DFT results

crystal & symmetry & functional & energy of cohesion [eV/atom] & density [g/cc] \\
\hline
Np(HPO3)2 & P-3m1 & r2SCAN+rVV10 & 5.34 & 4.45 \\